Calculated properties

1. CdZnInOF5 (P21/c): r2SCAN+rVV10, without spin-orbit coupling, over all directions m_e* 0.38 mₑ
2. α-MgH2: r2SCAN, without spin-orbit coupling, over all directions m_e* 0.51 mₑ
3. monoclinic InS (No. 12), carriers: electrons: HSE06 with spin-orbit coupling where it matters, over all directions m_e* 0.34 mₑ [experimental value: InS (orthorhombic, Pnnm): electron mass = 0.4 m_e]
4. hexagonal ScSbSe3 (No. 176), carriers: electrons: HSE06 with spin-orbit coupling where it matters, over all directions m_e* 0.87 mₑ
5. cubic Mg4HfN4 (No. 215): r2SCAN, without spin-orbit coupling, over all directions m_e* 0.49 mₑ
6. Be5Ga2N2S5 (R3m): HSE06 with spin-orbit coupling where it matters, over all directions m_e* 0.40 mₑ
7. orthorhombic GaO(OH) (No. 31): HSE06 with spin-orbit coupling where it matters m_e* 0.41 mₑ
8. orthorhombic Ba2Ge2Te5 (No. 33): HSE06 with spin-orbit coupling where it matters, over all directions m_e* 0.53 mₑ